Calculated properties

Task: estimate the HSE06 result for trigonal RbLiZnF6 in P312 (remark: doubtful: a missing or small moment may come from starting with too little spin, or none).
Answer: lowest zone-center optical phonon frequency (negative if imaginary) -441.9 1/cm

Q: What does PBEsol give for tetragonal MgSc2Ga in P4/mmm?
A: The lowest zone-center optical phonon frequency (negative if imaginary) is 126.0 1/cm, the phonon-limited in-plane resistivity ρ_ab at 300 K is 36.24 μΩ cm, the phonon-limited electrical resistivity ρ_c at 300 K is 27.04 μΩ cm, the λ is 0.278 and the mean free path l_e of conduction electrons at 300 K is 4.675 nm.

Task: estimate the PET-OMAD-S (machine-learned potential) result for triclinic AgGaCl3Br in P1 (+2% uniaxial strain along [100], other dimensions held).
Answer: lowest zone-center optical phonon frequency (negative if imaginary) 29.20 1/cm

Q: What does SevenNet-0 (machine-learned potential) give for rhombohedral Ga5PAsSb3 in R3m (on the lattice of Al5PAsSb3)?
A: The lowest zone-center optical phonon frequency (negative if imaginary) is 26.06 1/cm.